Th2PtP2 (P6_3/mmc, No. 194) / r2SCAN / number of 6d electrons per thorium atom in filled states 2.8 / centroid of the occupied Th 6d PDOS (EF = 0) -3.08 eV / number of 5f electrons per thorium atom in filled states 0.5 / centroid of the occupied Th 5f PDOS (EF = 0) -2.40 eV / number of 5d electrons per platinum atom in filled states 8.8 / centroid of the occupied Pt 5d PDOS (EF = 0) -4.40 eV
La6C2N (C2/m, No. 12) / r2SCAN+rVV10 / number of 2p electrons per nitrogen atom in filled states 3.8 / centroid of the occupied N 2p PDOS (EF = 0) -3.34 eV
Rb3MoH7 (Fmm2) / r2SCAN / number of 4p electrons per rubidium atom in filled states 6.0 / mean energy of the filled rubidium 4p states measured from the valence band edge -10.99 eV / number of 4d electrons per molybdenum atom in filled states 5.1 / mean energy of the filled molybdenum 4d states measured from the valence band edge -1.51 eV / number of 1s electrons per hydrogen atom in filled states 1.3 / mean energy of the filled hydrogen 1s states measured from the valence band edge -2.20 eV
CaCu5-type YNi5 / r2SCAN / number of 4d electrons per yttrium atom in filled states 2.3 / centroid of the occupied Y 4d PDOS (EF = 0) -2.83 eV / number of 3d electrons per nickel atom in filled states 8.8 / centroid of the occupied Ni 3d PDOS (EF = 0) -1.99 eV